Computed values

Within DFT (PBEsol), In3Ga2P3As2 (space group Imm2) (-0.5% biaxial strain in the (001) plane) is found to have a longest distance from In to its first shell of neighbours of 2.599 Å and a strain normal to the (001) plane of 0.511 %.
Co₂NiSi₆ (space group I4/mmm, no. 139) (+1.2% (001) biaxial strain) was studied in DFT (PBE) (remark: without LO-TO splitting), where its top optical phonon equals 404 cm-1.